DFT results

hexagonal Mo<sub>4</sub>GeC<sub>2</sub>P [P-6m2, #187] was studied in vdW-DF-cx, where its electronic DOS in a window of about ±0.2 eV centered on the Fermi energy equals 0.656 states/eV per atom. monoclinic Pd<sub>2</sub>TeSeO<sub>6</sub> [Cm, #8] was studied in PBE0, where its calculated minimum direct energy gap equals 3.436 eV.